ilmenite-type sodium manganese trichloride (101̄1) surface, slab thickness = 10.8 Å
functional: HSE03
total magnetic moment per atom: 1.00 Bohr magnetons per atom

Fe₄Pd₄Ni (I4/mmm, no. 139)
functional: hybrid DFT (HSE06)
total magnetic moment per atom: 1.66 Bohr magnetons per atom

RuFeAl₂ (Fm3̄m, no. 225)
functional: DFT (PBEsol)
total magnetic moment per atom: 0.29 Bohr magnetons per atom

Fr₂MoOCl₅ (100) surface (I4mm, no. 107), slab thickness = 14.5 Å
functional: BEEF-vdW
total magnetic moment per atom: 0.11 Bohr magnetons per atom

HoCd2 (P6/mmm), (11-20) surface, 9.8 Å film
functional: DFT (PBEsol)
total magnetic moment per atom: 1.21 Bohr magnetons per atom

BaRu₂O₈ (110) surface (C2/m, no. 12), slab thickness = 4.7 Å
functional: hybrid DFT (HSE06)
total magnetic moment per atom: 0.18 Bohr magnetons per atom

Zr₄CrZn₃ (110) surface (P4/mmm, no. 123), slab thickness = 6.9 Å
functional: hybrid DFT (HSE06)
remark: doubtful: the cells may be in different spin or electronic states, so their differences needn't come from the stated change
total magnetic moment per atom: 0.48 Bohr magnetons per atom

Mn₂CoNi (100) surface (I4̄m2, no. 119), slab thickness = 3.5 Å
functional: DFT (r2SCAN)
total magnetic moment per atom: 2.82 Bohr magnetons per atom

NiAgCu3 (R3m), (11-20) surface, 5.2 Å film
functional: DFT (PBEsol)
total magnetic moment per atom: 0.09 Bohr magnetons per atom

CoCu5Al (R3m)
functional: r2SCAN+rVV10
total magnetic moment per atom: 0.27 Bohr magnetons per atom

Ti₄Fe₅Ga (110) surface (P4/mmm, no. 123), slab thickness = 4.1 Å
functional: r2SCAN+rVV10
remark: doubtful
total magnetic moment per atom: 0.54 Bohr magnetons per atom

VO₂ (vanadium dioxide) (P1̄, no. 2), (010) surface plane, slab thickness = 15.0 Å
functional: hybrid DFT (HSE06)
total magnetic moment per atom: 0.33 Bohr magnetons per atom

CuMnBiSe₃ (010) surface (P2₁/m, no. 11), slab thickness = 7.9 Å
functional: DFT (LDA)
remark: not the ground state
total magnetic moment per atom: 0.83 Bohr magnetons per atom

CrFeCoGa (110) surface (F4̄3m, no. 216), slab thickness = 4.0 Å
functional: DFT (r2SCAN)
remark: doubtful
total magnetic moment per atom: 0.02 Bohr magnetons per atom

MnCo₂ (001) surface (Cmcm, no. 63), slab thickness = 5.8 Å
functional: DFT (PBEsol)
remark: doubtful
total magnetic moment per atom: 0.20 Bohr magnetons per atom

NiBi₂O₆ (001) surface (P4₂/mnm, no. 136), slab thickness = 4.9 Å
functional: DFT (r2SCAN)
total magnetic moment per atom: 0.22 Bohr magnetons per atom